First-principles data

* Mo3VSe6Te2 (Cm, no. 8), Al_Mo defect (next to 6 Se), 1/6 substitution: HSE12s net spin magnetization integrated over the cell 4.731 Bohr magnetons, max. atomic spin moment ms 1.639 Bohr magnetons
* BaPb2I6 (barium lead iodide) (R-3m, no. 166), neutral V_Ba defect, 36 atoms/cell: rVV10 net spin magnetization integrated over the cell 1.96 Bohr magnetons, max. atomic spin moment ms 0.236 Bohr magnetons
* ordered MgSn0.5Si0.5N2 (P2221, no. 17), neutral V_N defect (next to 1 Si), 32 atoms/cell: DFT (PBEsol) (remark: doubtful: the moment doesn't fit the electron count, so bands are partly filled on this k-mesh) net spin magnetization integrated over the cell 0.780 Bohr magnetons, max. atomic spin moment ms 0.076 Bohr magnetons
* SrRuOsO6 (P312), N substituting for O, 16.7% N: DFT (PBEsol) (remark: doubtful: the moment doesn't fit the electron count, so bands are partly filled on this k-mesh) net spin magnetization integrated over the cell 0.859 Bohr magnetons, max. atomic spin moment ms 0.469 Bohr magnetons
* WMo2VTe8 (P-6m2), Nb substituting for W, 1 in 4: vdW-DF2 (remark: doubtful: the moment doesn't fit the electron count, so bands are partly filled on this k-mesh) net spin magnetization integrated over the cell 4.191 Bohr magnetons, max. atomic spin moment ms 0.964 Bohr magnetons
* Ba2UCoS6 (barium uranium cobalt sulfide) (Fm-3m, no. 225), neutral V_U defect, 40 atoms/cell: HSE06 hybrid DFT net spin magnetization integrated over the cell 0.014 Bohr magnetons, max. atomic spin moment ms 0.002 Bohr magnetons
* Mg2ScTaO6 (R3), Ti substituting for Sc, 1 in 4: AM05 net spin magnetization integrated over the cell 0.998 Bohr magnetons, max. atomic spin moment ms 0.757 Bohr magnetons
* Ba2V3O9 (barium vanadium oxide) (P21, no. 4), Ge_O defect (site 7 of 9), 1/18 substitution: r²SCAN+rVV10 (remark: doubtful) net spin magnetization integrated over the cell 2 Bohr magnetons, max. atomic spin moment ms 1.326 Bohr magnetons
* YHBrI (R3m, no. 160), neutral Y_i defect, 28 atoms/cell: MS0 net spin magnetization integrated over the cell 3 Bohr magnetons, max. atomic spin moment ms 0.792 Bohr magnetons
* LaAgCdP2 (lanthanum silver cadmium phosphide) (P3m1, no. 156), Ni_Ag defect, 1/9 substitution: r²SCAN+rVV10 net spin magnetization integrated over the cell 0.990 Bohr magnetons, max. atomic spin moment ms 0.592 Bohr magnetons
* Ga2Al2PAs3 (Cm), O substituting for As (site 4 of 4), 1 in 12: r2SCAN meta-GGA (remark: doubtful: the moment doesn't fit the electron count, so bands are partly filled on this k-mesh) net spin magnetization integrated over the cell 0.889 Bohr magnetons, max. atomic spin moment ms 0.157 Bohr magnetons
* RbCl (R3m), S substituting for Cl (site 2 of 2), 7.14% S: DFT (PBEsol) net spin magnetization integrated over the cell 1 Bohr magnetons